formula, system, method, remark, ¹⁷O quadrupole coupling constant (C_Q) [MHz]
amorphous InGaZnO4 with a low mass density of 4.75 g cm⁻³, "O atom (bonded to 3 In; 3.14 Å from the defect) at an O vacancy (charge 0; the missing O was bonded to 2 In and 1 Zn; nearest metals In at 1.8 Å, Zn at 2.2 Å, In at 2.5 Å, Ga at 3.3 Å and In at 3.6 Å)", LAK on r2SCAN geometries, such values missed their lab check; a learned potential made the glass; includes a lasting rearrangement of the glass, 5.07